Calculated properties

[r2SCAN + T-matrix and Boltzmann transport] MgO (magnesia), point defect C_O, neutral, 2 unpaired electrons, 1e20 defects/cm³ (remark: this method missed its lab check; leaves out scattering by the defect's spin or reorientation; the change in the bonds probably reaches beyond the atoms calculated): phonon thermal conductivity at 300 K with mean free paths limited to 20 nm by boundary scattering = 17.5 W m-1 K-1, phonon thermal conductivity at 300 K with mean free paths limited to 100 nm by boundary scattering = 27.6 W m-1 K-1, phonon thermal conductivity at 300 K with mean free paths limited to 1000 nm by boundary scattering = 36.8 W m-1 K-1
[r²SCAN] InGaZnO4 in a low-density amorphous state at 5.24 g/cm³, Ga atom (bonded to 4 O; 3.48 Å from the defect) at interstitial H (charge -1; as H on metal; nearest metals In at 1.7 Å, Ga at 3.1 Å, Ga at 3.5 Å, Zn at 3.7 Å and Ga at 3.7 Å) (remark: such values missed their lab check; a learned potential made the glass; usually not the lowest form at this charge): quadrupole interaction constant C_Q of the ⁷¹Ga nucleus = 15.0 MHz, η_Q = 0.36
[RPBE//r2SCAN+rVV10] initially bare TiN(100), after adsorbing 16.8 F per nm², 0.71 nm² cell (remark: a rebuilt layer, which a real surface needn't reach; the slab may be too thin): Φ = 5.54 eV, work-function difference, modified minus unmodified surface = 2.91 eV
[r²SCAN] In2O3 in the amorphous phase, In atom (bonded to 5 O at 2.12 to 2.18 Å), defect-free, quenched sample 1 (remark: such values missed their lab check, which had only other elements; a learned potential made the glass; the sign means little, as η is near 1): ¹¹⁵In NMR quadrupolar coupling parameter C_Q = 145 MHz, η_Q = 0.97
[r2SCAN ΔSCF on r2SCAN+rVV10 geometries] OH-terminated m-HfO2(-111) (terminal OH: 2.3 nm⁻², bridging OH: 2.3 nm⁻²), surface Hf atom (bonded to 6 O, and to F of the adsorbate; 1.5 Å below the adsorbate-free surface's top heavy atom; one of 3 alike) beside the adsorbed product of the step O-H* + MoF6 → O-MoF5* + HF, coverage 0.76 per nm² (remark: its lab check passed, but had no case like this; the product may have lower forms; less sure for a transition metal in a compound): ΔE_B(Hf 4f7/2) relative to the substrate line = 0.34 eV, initial-state contribution to the substrate-referenced hafnium 4f7/2 binding-energy shift = 0.18 eV, core-hole screening contribution to the Hf 4f7/2 BE shift relative to the substrate signal = 0.16 eV
[LAK + defect scattering theory] Al3Sc (scandium trialuminide) (No. 221), point defect Sb_Al (remark: not checked against measurements): residual resistivity per atomic percent in the dilute limit = 2.81 μΩ cm per at.%
[transition-state theory on rev-vdW-DF2//r2SCAN+rVV10 (no better than guessing on published processes)] bare TiN(100) versus amorphous Si3N4 with 4.3 NH2 and 4.3 NH per nm², initial uptake of MoF6 after the inhibitor butanethiol (100 Pa; a full layer wherever it stays), precursor at 10 Pa (remark: this method missed its lab check on sticking probabilities; first steps on ideal surfaces, not a film's selectivity; one patch of a glass that a learned potential made; the limits are for a further step that takes 1 s or no time; the slab has a lower form; this approach missed its lab check on selectivity; uptake on TiN(100) is rough): lower limit of log10 of the uptake rate on TiN(100) over that on Si3N4 at 400 °C = -12.0, lower limit of log10 of the uptake rate on TiN(100) over that on Si3N4 at 550 °C = -12.1, upper limit of the base-10 logarithm of the uptake rate on TiN(100) relative to Si3N4 at 400 °C = -11.0, upper limit of the base-10 logarithm of the uptake rate on TiN(100) relative to Si3N4 at 550 °C = -8.6
[transition-state theory on r2SCAN+rVV10] isolated Ru adatom on a pseudomorphic Rh monolayer on Ir(111) (remark: not checked against measurements; the added element's arrangement is assumed): per-path rate constant for hopping in the lowest-barrier direction at 25 °C = 7.7e+08 s⁻¹, per-path rate constant for hopping in the lowest-barrier direction at 100 °C = 3.7e+09 s⁻¹, per-path rate constant for hopping in the lowest-barrier direction at 250 °C = 2.2e+10 s⁻¹, per-path rate constant for hopping in the lowest-barrier direction at 400 °C = 6.1e+10 s⁻¹
[RPBE//rev-vdW-DF2] boron adatom on boron-precovered rhodium (111) (23.8 × 10¹⁴ preadsorbed atoms/cm²), 1.01 nm² cell (remark: the same calculation in rev-vdW-DF2 missed its lab check on clean surfaces; the surface itself rearranges; the layer has a lower arrangement that the search missed): formation energy referenced to gas-phase BH3 and H2 = -1.68 eV, change in adsorption energy relative to the clean surface (positive = weaker binding) = -0.73 eV
[rev-vdW-DF2] substitutional Ga impurity at a lattice site 2.2 Å beneath the (110) surface of W: height of Ga relative to the top atomic plane of the clean surface = -2.17 Å, distance of Ga from the ideal lattice position = 0.01 Å, d_min(Ga–W) = 2.75 Å, Ga Bader charge = 0.02 e, maximum host-atom displacement = 0.07 Å
[r2SCAN on r2SCAN+rVV10 geometries] freestanding (101)-oriented tetragonal ZrO2 (P42/nmc) thin film with a thickness of 5 cation layers, indexed on a 3.6 × 3.6 × 5.2 Å cell, with 4 H2O taken up on each face per 45 Å² cell (remark: not checked against measurements): total energy referenced to the bulk monoclinic (P21/c) crystal and isolated H2O molecules at T = 0 K = -11.8 meV per cation, bulk energy difference ΔE, parent phase minus monoclinic (P21/c) phase = 79.8 meV per cation
[r²SCAN] 4H-silicon carbide (No. 186), point defect Ag_Si, on the hexagonal site of Si, net spin 2 μB at charge +1 and 3 μB at charge 0 (remark: this method missed its lab check): donor level (+1/0) above E_v = 0.12 eV, donor ionization energy (+1/0) = 2.49 eV
[transition-state theory on r2SCAN+rVV10 (no better than guessing on published processes)] Si(100)-(2×1), with one H on each dimer atom versus methylated amorphous SiO2 (a model of SiOCH), with 2.8 Si-CH3 and 1.4 OH per nm², initial uptake of SiH2I2 after the inhibitor (dimethylamino)trimethylsilane (100 Pa; a layer with a one-molecule gap in each cell wherever it stays, which leaves SiOCH with none), precursor at 10 Pa (remark: this method missed its lab check on sticking probabilities; first steps on ideal surfaces, not a film's selectivity; one patch of a glass that a learned potential made; the limits are for a further step that takes 1 s or no time; the slab may have a lower form; this approach missed its lab check on selectivity; uptake on H-terminated Si is rough): lower limit of the log10 uptake rate ratio (H-terminated Si/SiOCH) at 250 °C = -7.3, lower limit of the log10 uptake rate ratio (H-terminated Si/SiOCH) at 400 °C = -5.2, lower limit of the log10 uptake rate ratio (H-terminated Si/SiOCH) at 550 °C = -3.9, upper bound on log₁₀[r_uptake(H-terminated Si)/r_uptake(SiOCH)] at T = 250 °C = -5.4, upper bound on log₁₀[r_uptake(H-terminated Si)/r_uptake(SiOCH)] at T = 400 °C = -3.8, upper bound on log₁₀[r_uptake(H-terminated Si)/r_uptake(SiOCH)] at T = 550 °C = -2.7
[optB88-vdW//r2SCAN+rVV10] bare Mo(110) slab, reaction Ru(tmm)(CO)3 → Ru(tmm)(CO)2* + CO* (Ru(tmm)(CO)3 = tricarbonyl(trimethylenemethane)ruthenium) at a full inhibitor layer of bis(dimethylamino)dimethylsilane (bound by SiMe2(NMe2)2 → SiC6H17N2* + ½ H2; 2.0 per nm²), 1.54 nm² cell (remark: not checked against measurements; the inhibitors move aside, over an unknown barrier): E(adsorbed products) − E(separated reactants) = -2.27 eV
[LAK on r2SCAN geometries] amorphous In-Ga-Zn oxide (In:Ga:Zn = 1:3:6), Ga atom (bonded to 4 O; 3.88 Å from the defect) at an O vacancy holding one H (charge +1; as H on metal; the missing O was bonded to 1 In and 2 Zn; nearest metals Zn at 1.9 Å, In at 2.1 Å, Zn at 2.4 Å, Zn at 3.0 Å and Zn at 3.0 Å) (remark: such values missed their lab check; a learned potential made the glass): quadrupole interaction constant C_Q of the ⁷¹Ga nucleus = 26.5 MHz
[transition-state theory on r2SCAN+rVV10] bare Ru(0001) slab, (cyclopentadienyl)tris(dimethylamido)hafnium adsorbed on a full inhibitor layer of benzaldehyde (bound by benzaldehyde → C7H5O* + ½ H2; 2.5 per nm²), 1.57 nm² cell, gas at 10 Pa (remark: not checked against measurements; with estimated vibrations): log10 of the equilibrium fractional coverage by the intact molecule at 250 °C, ignoring reactions = -6.3
[r2SCAN+rVV10] one Pb atom on defect-free freestanding single-layer 1T-PtSe2, where it lands, in a periodic sheet of 48 atoms: HOMO energy relative to the vacuum level on the atom's side = -4.62 eV, E_LUMO vs. vacuum level on the side with the atom = -4.15 eV
[ωB97M-V//r2SCAN+rVV10] a-Al2O3 (7.2 OH/nm²), reaction O-H* + Mo(NtBu)2(NMe2)2 → O-Mo(NtBu)2(NMe2)* + HNMe2 (Mo(NtBu)2(NMe2)2 = bis(tert-butylimido)bis(dimethylamido)molybdenum) at a full inhibitor layer of bis(dimethylamino)dimethylsilane (bound by SiMe2(NMe2)2 + H* → SiC4H12N* + C2H7N; 1.8 per nm²), 1.11 nm² cell (remark: not checked against measurements; an unconfirmed saddle; one patch of a glass that a learned potential made; the slab has a lower form): TS energy relative to separated reactants = 0.33 eV, ΔE_TS = E_TS(with inhibitor) − E_TS(without inhibitor), best site on each surface = 1.57 eV
[ωB97M-V//ωB97X-D3(BJ)] gaseous C7F7 (SMILES F[C](F)c1c(F)c(F)c(F)c(F)c1F) (remark: not checked against measurements): IE_ad = 7.50 eV
[DD-PBE0 on HSE06 geometries] AlN (aluminum nitride), point defect Si_N, charge +1, spin 1, about Cs symmetry, nucleus: Al with 4 N at 1.86 to 1.93 Å, 4.7 Å from the atom with the most spin, mean of 2 alike (remark: the sign means little, as η is near 1): ²⁷Al quadrupolar coupling constant = -6.02 MHz
[B2GP-PLYP-D3(BJ)//ωB97X-D3(BJ)] gaseous SeO2Cl, name: chlorodioxoselenium (remark: not checked against measurements): vertical ionization energy = 11.74 eV, adiabatic ionization potential with rearrangement of the cation = 9.61 eV, EA_vert = 3.94 eV, vertical detachment energy of the anion = 4.86 eV
[r2SCAN+rVV10//rev-vdW-DF2] surface dissociation step CH3CHCH* + * → CH3CCH* + H* on Al/Ir-terminated IrAl(110) (remark: not checked against measurements): energy of reaction with all species adsorbed separately = -0.72 eV
[r2SCAN + Landauer transport] Mo at the Σ5 (310)[001] symmetric tilt grain boundary in fcc Cu, substituting for Cu, 4.95 solute atoms per nm² (remark: this method missed its lab check on pure metals' clean boundaries; what a magnetic solute adds depends strongly on the functional; the functionals differ on the solute's moment; may not be converged): spin-up areal resistance = 1.55 fΩ m², specific resistance, ↓ spin channel only = 1.36 fΩ m²
[scalar-relativistic r2SCAN] O + Cs system (two neutral atoms in free space), lowest electronic state found, relative to the separate atoms (remark: not checked against measurements): V(r = 1.1 Å) = 41.35 eV, V(r = 1.2 Å) = 23.54 eV, V(r = 1.3 Å) = 12.83 eV, V(r = 1.4 Å) = 6.422 eV, V(r = 1.5 Å) = 2.596 eV, V(r = 1.6 Å) = 0.283 eV
[r2SCAN+rVV10] Si4O5N2 glass, one HCl molecule, at one cell's lowest site, centred 2.76 Å from the nearest atom of the undisturbed glass, closest contact H to O 1.61 Å, at rest (remark: a learned potential made the glass; for the intact gas, which may also react with the glass): highest harmonic frequency from the guest-only partial Hessian = 2350 cm⁻¹, 2nd highest harmonic vibrational wavenumber of the guest in the rigid glass = 660 cm⁻¹, guest harm. vib. freq. (3rd highest, glass fixed) = 570 cm⁻¹, 4th highest harmonic normal-mode frequency of the gas species with the glass network fixed = 190 cm⁻¹, 5th highest harmonic normal-mode frequency of the gas species with the glass network fixed = 140 cm⁻¹, 6th highest harmonic normal-mode frequency of the gas species with the glass network fixed = 80 cm⁻¹
[r²SCAN] interstitial H atom in the vicinity of the a-HfO2/a-SiO2 interface, 5.5 Å into the amorphous HfO2 from interface 2, bonded to 1 O at charge +2, bonded to 3 Hf at charge -1, Fermi level at the VBM of amorphous HfO2, against H2 molecules (remark: one site in one model; the H stays a proton, with its electrons on the stack's own atoms; not checked against measurements): E_form(q = 0) = 2.36 eV
[r²SCAN] amorphous In-Ga-Zn oxide (In:Ga:Zn = 5:1:6), Zn atom (bonded to 4 O; 3.77 Å from the defect) at an O vacancy (charge 0; the missing O was bonded to 2 In and 2 Zn; nearest metals Zn at 1.7 Å, In at 1.8 Å, In at 2.0 Å, Zn at 2.4 Å and Zn at 3.1 Å) (remark: such values missed their lab check; a learned potential made the glass): ⁶⁷Zn quadrupole coupling constant (C_Q) = 15.2 MHz, η_Q = 0.48
[RPBE on r2SCAN geometries] IrSi (iridium monosilicide) (No. 62), shear displacement by [001] across the (010) plane, between atomic planes 1.63 Å apart, axes b < a < c (remark: not checked against measurements): unstable stacking fault energy γ_usf with relaxation only normal to the slip plane = 1449 mJ/m²
[transition-state theory on r2SCAN+rVV10 (no better than guessing on published processes)] wurtzite CoO(0001) with 5.7 bridging OH per nm² (a model of cobalt's native oxide) versus amorphous HfO2 with 6.7 OH per nm², initial uptake of tetrakis(dimethylamido)hafnium after the inhibitor butanethiol (100 Pa; a layer with a one-molecule gap in each cell wherever it stays), precursor at 10 Pa (remark: this method missed its lab check on sticking probabilities; first steps on ideal surfaces, not a film's selectivity; one patch of a glass that a learned potential made; this approach missed its lab check on selectivity; uptake on HfO2 is rough; uptake on oxidised Co may be too low): log10 of the uptake rate ratio, surface-oxidized Co versus HfO2, 150 °C = -44.7, log10 of the uptake rate ratio, surface-oxidized Co versus HfO2, 250 °C = -37.7
[DD-r2SCAN] α-quartz silicon dioxide (No. 154), Sn_Si–Mg_Si pair, net spin 0 μB at charge 0 and 1 μB at charge -1 (remark: it has rearranged away from the named sites; a lower electronic state was found; such values missed their lab check): vertical luminescence energy for conduction-band electron capture, initial defect charge 0 = 1.44 eV, vertical photoionization energy for hole emission from charge state 0 = 9.14 eV
[ωB97M-V//ωB97X-D3(BJ)] gas-phase ion-pair formation e⁻ + SnH3Me → SnH3⁺ + CH3⁻ + e⁻ (remark: not checked against measurements): 0 K thermochemical threshold energy = 10.43 eV
[r2SCAN on HSE06 geometries] Si (silicon), point defect Mn_Si, charge 0, spin 3/2, about C3v symmetry, nucleus: Si with 3 Si at 2.33 to 2.34 Å and 1 Mn at 2.42 Å, 2.42 Å from the atom with the most spin (remark: may be spin-contaminated): net spin within the atom's Voronoi cell = 0.030 electrons